Crystal; System; Theory; Remark; Result
c-BN; complex of a substitutional C impurity at the N site and a substitutional S impurity at the N site (C_N–S_N), charge +1, spin 1/2, about Cs symmetry, nucleus: N with 4 B at 1.53 to 1.59 Å, 2.57 Å from the atom with the most spin, mean of 2 alike; DD-PBE0 on HSE06 geometries; the sign means little, as η is near 1; CQ(¹⁴N) 0.48 MHz
Sn diffusion along the coincidence-site-lattice interface between Mo(110) and Ti-terminated TiN(111); domain-matched at 14:13 surface unit cells, 0.8° twist, TiN carrying strains of 0.2% and -2.7%; RPBE; "the same calculation in r2SCAN missed its lab check; an idealized interface"; "Em of the Sn–vacancy complex on Mo sites, ∥ [-111] 1.71 eV; Em of the Sn–vacancy complex on Mo sites, ∥ [1-12] 1.71 eV"
θ-TaN(0001) terminated by a full layer of NH at the sites of the next N layer; "reaction N-TaCl4* + H → N-TaCl3* + HCl (ligand's removal by a hydrogen atom; following N-H* + TaCl5 → N-TaCl4* + HCl; the grafted Ta is bonded to one N of the surface), 0.89 nm² slab cell"; RPBE//r²SCAN+rVV10; "not checked against measurements; a structure isn't fully relaxed; its electronic state is in doubt"; Ea,overall incl. desorption (largest energy increase from any state to a later one) 0.16 eV
Ir(111)-(2×2)-O (fcc hollow, 1/4 ML); "band of the C-H stretch of CH bonded to two C and Ru (the lower in wavenumber of 2 such; one mode per cell) at the reacting site after the step RuCp2 → C10H9Ru* + H* (RuCp2 dissociates at a C-H bond of a ring), lateral cell size 1.0 nm²"; rev-vdW-DF2; the product may have lower forms; mean internuclear distance r of the bonds taking part in the stretch 1.093 Å